Simulation summary

* sinoite (disilicon dinitride oxide), complex formed by substitutional P on the Si site and substitutional F on the O site (P_Si–F_O), charge state -2, C1 symmetry: PBEsol at r2SCAN's lattice F–Si bond length at the defect 1.587 Å
* HfSiO4 (I41/amd), F on O's site next to a vacancy of Hf, charge -1, C1 symmetry: r²SCAN F–Si bond length at the defect 1.614 Å, O–O bond length at the defect 1.486 Å, total spin magnetic moment 0 Bohr magnetons